First-principles data

According to DFT (PBEsol), orthorhombic ordered Zr0.5Ti0.5O2 (space group #65) (remark: doubtful) has an effective mass of electrons of 0.89 mₑ.
According to DFT (PBE), monoclinic TiPt3SSe7 (space group #6) (at 3 GPa) has a calculated energy band gap of 0.00 eV.
According to rev-vdW-DF2, Ge4SSe3 (space group Pm) (-1% biaxial strain in the (001) plane) has a lattice parameter a of 4.329 angstrom, a cell length b of 3.803 angstrom, a lattice parameter c of 10.97 angstrom, a D_calc of 5.144 g/cm3, a mean nearest-neighbour distance of 2.538 angstrom and a minimum distance from S to its nearest neighbors of 2.436 angstrom.
At the SevenNet-l3i5 (machine-learned potential) level, cubic V2InO4 (space group #227) (remark: not the ground state) shows a K0 of 146 GPa.
According to DFT (PBE), an isolated sheet of Sn2SiS6 has a calculated energy band gap of 1.28 eV.
According to DFT (PBEsol), Sn4SiGe3 (space group P3m1) (-1.5% biaxial strain in the (0001) plane) has a volume per atom of 27.6 A^3/atom.
At the DFT (PBEsol) level, rock-salt TiN (space group Fm-3m) shows an enthalpy of formation of -2.01 eV atom⁻¹. When it is measured, the formation enthalpy is -336 kJ/mol (NaCl type, 298 K).
According to vdW-DF-C09, monoclinic Mg2GeO2Se2 (space group #8) (uniaxial strain ∥ [010]: -4.5%, transverse dimensions constant) has a harmonic mean of the directional hole effective masses of 1.289 mₑ.
According to DFT (PBE), cubic PbZrO3 (space group #221) (remark: doubtful) has a mean nearest-neighbour distance of 2.267 angstrom and a mean distance d_avg of the 6 nearest atoms from the Zr site of 2.094 angstrom.
According to DFT (PBEsol), Cd3SeTe2 (space group C2) (-1.5% biaxial strain in the (001) plane) has an average DOS within approximately ±0.2 eV of the Fermi level of 0.013 states/eV per atom, an energy difference ΔE with respect to the unstrained lattice of 2.347 meV atom⁻¹ and an average in-plane normal stress (+ tensile, − compressive) of -0.885 GPa.
At the PET-OMAD-S (machine-learned potential) level, tetragonal SnZnSe2 (space group #140) (remark: doubtful) shows a K0 of 64 GPa.
According to DFT (PBE), trigonal Si6GeC5 (space group #157) has a harmonic mean of the directional hole effective masses of 0.531 mₑ.